Simulation summary

zinc-blende Si0.5Ge0.5 (F-43m, No. 216), Si-site vacancy paired with substitutional P on the Ge site, an ordered alloy, charge 0, spin 1/2, about Cs symmetry, nucleus: Ge with 3 Si at 2.40 Å, with the most spin; DD-PBE0 on HSE06 geometries (remark: the isotropic part lacks core polarization); ⁷³Ge Fermi contact hyperfine interaction: -147 MHz; b(⁷³Ge) (hyperfine tensor with A∥ = a + 2b): -17.9 MHz